crystal, symmetry, case, method, remark, surface formation energy [J m⁻²]
In2Mg6N (111), "Fm-3m, #225", 15.3 Å film, r²SCAN+D3(BJ)-ATM+SOC, -, 0.77
AgAu2CaZn2 (11-20), "P-3m1, #164", 8.9 Å film, HSE12s, doubtful: it includes the strain energy of another functional's geometry, 0.89
YPd2Zn4, P42/mnm, "(100) surface, 11.0 Å film", DFT-r2SCAN, -, 1.57
O6SbTeTl (11-20), "P312, #149", 10.6 Å film, SevenNet-0 (machine-learned potential), -, 0.67
BaBr3Rb (100), "Pmmn, #59", 12.2 Å film, PBEsol+D3(BJ), -, 0.44
ordered Sc0.25In0.5Al0.25N (11-20), "R3m, #160", 6.3 Å film, DFT-PBEsol, -, 1.92
IrInO4, P2/c, "(001) surface, 10.6 Å film", DFT-HSE06, doubtful: it includes the strain energy of another functional's geometry, 1.15
MgHg3Te4, R3m, "(11-20) surface, 11.5 Å film", HSEsol, doubtful: it includes the strain energy of another functional's geometry, 0.24
NiPt5 (010), "Cmmm, #65", 5.8 Å film, PBEsol+SOC, -, 2.09
TiRhCu2, I4/mmm, "(100) surface, 7.1 Å film", MACE-MPA-0 (machine-learned potential), -, 1.92
SrCa2Zn2Ga2, R-3m, "(11-20) surface, 6.7 Å film", DFT-HSE06, doubtful: it includes the strain energy of another functional's geometry, 0.85
Hf2ZrNbN3, R3m, "(11-20) surface, 6.3 Å film", DFT-r2SCAN, -, 2.29
AlB2 (10-11), "P6/mmm, #191", 14.2 Å film, DFT-HSE06, doubtful: it includes the strain energy of another functional's geometry, 1.59
CdF2, P42/mnm, "(110) surface, 14.5 Å film", DFT-PBEsol, -, 0.41
Ag2CuSe4Sn (100), "I-4, #82", 8.8 Å film, DFT-r2SCAN, -, 0.52
ordered AlP0.5As0.5 (11-20), "R-3m, #166", 9.0 Å film, DFT-HSE06, doubtful: it includes the strain energy of another functional's geometry, 0.70
InSb3Se6 (010), "P2_1/m, #11", 4.1 Å film, DFT (LDA), doubtful: it includes the strain energy of another functional's geometry, 0.29
Au4CeZn2 (100), "I4/mmm, #139", 3.5 Å film, DFT-PBEsol, -, 1.41
GaHf2Ni2 (101), "P4/mbm, #127", 11.8 Å film, DFT-HSE06, doubtful: it includes the strain energy of another functional's geometry, 2.11
NbTaVW (110), "F-43m, #216", 9.0 Å film, PET-OMat-S (machine-learned potential), -, 2.36
Ti4TaN4, I4/m, "(100) surface, 10.0 Å film", MACE-MPA-0 (machine-learned potential), -, 2.05
GeNbSc (001), "I4/mmm, #139", 7.4 Å film, HSE12, doubtful: it includes the strain energy of another functional's geometry, 1.00
Ti3W4 (100), "Fmm2, #42", 7.9 Å film, EAM (force field), -, 2.29
Au3BiInSb (001), "P2_1/m, #11", 8.8 Å film, DFT-PBEsol, -, 0.47
CaY4Pt5, P4/mmm, "(101) surface, 13.5 Å film", DFT-HSE06, doubtful: it includes the strain energy of another functional's geometry, 1.49
TiTa, P4/nmm, "(100) surface, 4.9 Å film", DFT-r2SCAN, -, 2.09
CMgN2 (010), "Pnma, #62", 8.1 Å film, DFT-HSE06, -, 0.71
ordered GaP0.4Sb0.6 (100), "Imm2, #44", 8.3 Å film, DFT-r2SCAN, -, 0.60
Pd2V (100), "Immm, #71", 9.4 Å film, HISS, doubtful: it includes the strain energy of another functional's geometry, 1.83
orthorhombic gersdorffite (AsNiS), -, "(010) facet, 11.2 Å film", r²SCAN+rVV10, -, 0.93
C5Mo2Si3 (010), "Imm2, #44", 15.3 Å film, HSE12s, doubtful: it includes the strain energy of another functional's geometry, 1.70
Al5Co4V (110), "P4/mmm, #123", 7.9 Å film, r²SCAN+rVV10, -, 2.60